NbPd4 (I4/m), (100) surface, 15.6 Å film / vdW-DF3-opt2 / density of states N(E) averaged over approximately E_F ± 0.2 eV: 0.697 states/eV per atom